Computed values

compound & space group & case & method & remark & result \\
\hline
Ba2MnFeO6 & P4/mmm & - & PET-OMat-S (machine-learned potential) & - & volume 13 Å³/atom \\
orthorhombic Ag$_5$CuSn$_2$ & Pmm2, no. 25 & - & rev-vdW-DF2 & - & density of states within about 0.2 eV of the Fermi level 0.292 states/eV per atom \\
NiRu & Pm-3m & at 1.5 GPa & PBE & - & volume 12 Å³/atom \\
monoclinic O$_8$Ru$_3$W & P2/m, no. 10 & +3% isotropic strain within the (001) plane & r2SCAN & - & lattice constant a 4.721 Å; lattice constant b 3.146 Å; lattice constant c 8.794 Å; density 7.819 g/cm³; mean distance to the nearest neighbour 1.939 Å; shortest distance from O to its first shell of neighbours 1.903 Å \\
trigonal CoCuPt & P3m1, no. 156 & - & EAM (force field) & - & volume 12 Å³/atom \\
rhombohedral N$_2$SiZn & R3m, no. 160 & +0.8% isotropic strain within the (0001) plane & PET-OMAD-S (machine-learned potential) & - & energy relative to the unstrained cell 1.523 meV/atom; mean in-plane stress, positive in tension 2.966 GPa \\
tetragonal CoFe$_3$Ni$_2$ & P4/mmm, no. 123 & - & SevenNet-0 (machine-learned potential) & without LO-TO splitting & top optical phonon 273 cm-1 \\
Co2PtNiSi4 & Pm & -1.2% uniaxial strain along [010] & GFN1-xTB (tight binding) & doubtful: it relaxed to a cell whose proportions differ from the given one's by over 8% & energy relative to the unstrained cell 0.342 meV/atom; uniaxial stress, positive in tension -0.873 GPa \\